rhombohedral Ta3V3GaGe (R3) was studied in MS2, where its electronic density of states near the Fermi level (within about 0.2 eV) equals 1.421 states/eV per atom.

monoclinic Pd2MnNiO4 (C2/m) was studied in PET-OMat-S (machine-learned potential), where its volume per atom equals 11.5 Å^3/atom.